Calculated properties

- La<sub>8</sub>PdGe<sub>2</sub> (space group C2/m): r2SCAN meta-GGA mean Bader basin volume (La) 29.8 Å³, mean Bader basin volume (Pd) 33.7 Å³, mean Bader basin volume (Ge) 34.0 Å³
- La<sub>2</sub>YIn<sub>3</sub>Te<sub>6</sub> (space group C2/m): r2SCAN+rVV10 mean electron mass 0.70 electron masses
- C<sub>7</sub>H<sub>7</sub>NO<sub>3</sub>S (space group P-1): HSE06 hybrid DFT calculated band gap 2.91 eV
- K2Hg3Ge2Se8 (space group Aea2): r2SCAN+rVV10 mean Bader charge (K) 0.82 e, mean Bader charge (Hg) 0.41 e, mean Bader charge (Ge) 1.04 e, mean Bader charge (Se) -0.62 e
- Tl2ZnBr3Cl (space group P21/m): r2SCAN+rVV10 shifted to the HSE06 gap refractive index at 589 nm (along b) 2.08, refractive index at 589 nm (nearly perpendicular to the bc plane) 2.10, refractive index at 589 nm (at 3° from c) 2.17
- GaCl3 (space group C2/m): r2SCAN+rVV10 electron mass (along b) 0.60 m_e, electron mass (at 2° from the normal to the ab plane) 0.66 m_e, electron mass (at 2° from a) 0.70 m_e
- CaCdUF8 (space group I-4m2): r2SCAN+U magnetisation 0.14 T
- Rb3MgNp3S8 (space group C2/m): HSE06 hybrid DFT calculated least direct gap 0.96 eV
- AgAu6In2 (space group P42/mnm): r2SCAN meta-GGA nearest neighbours (Ag–Au) 2.90 Å, nearest neighbours (Au–In) 2.90 Å
- Ca<sub>2</sub>Co<sub>2</sub>AlC (space group Immm): r2SCAN meta-GGA nearest neighbours (Co–C) 1.77 Å, nearest neighbours (Co–Al) 2.38 Å, nearest neighbours (Ca–C) 2.62 Å
- RbNaZn<sub>2</sub>Sb<sub>2</sub> (space group P-3m1), 121Sb Mössbauer effect: r2SCAN+rVV10 isomer shift against InSb (Sb) 1.34 mm/s, quadrupole coupling (Sb) 5.05 mm/s, field gradient Vzz (Sb) -11.5 ×10²¹ V/m², field gradient's asymmetry (Sb) 0.00
- Zr2AuIn (space group P4/mmm): r2SCAN meta-GGA energy of formation -0.47 eV per atom
- Ca5Si2As6 (space group Pbam): r2SCAN meta-GGA electrons per atom (filled shells, Si 3p) 2.5, electrons per atom (filled shells, As 4s) 1.7, band centre from the valence band top (filled shells, As 4s) -10.49 eV, electrons per atom (filled shells, As 4p) 4.4, band centre from the valence band top (filled shells, As 4p) -2.37 eV
- Ba<sub>2</sub>Au<sub>3</sub>Al<sub>4</sub>Si (space group P-4m2): r2SCAN meta-GGA field gradient Vzz (Ba) -4.19 ×10²¹ V/m², field gradient's asymmetry (Ba) 1, quadrupole coupling size (Ba) 23.9 MHz, highest NQR line (Ba) 13.8 MHz, field gradient Vzz (Si) -4.38 ×10²¹ V/m², field gradient's asymmetry (Si) 0.00
- KMn2O4 (space group P-1): r2SCAN+U energy of formation -1.97 eV per atom
- TlIn4Br5 (space group Immm): r2SCAN+rVV10 field gradient Vzz (Tl) 0.25 ×10²¹ V/m², field gradient's asymmetry (Tl) 0.33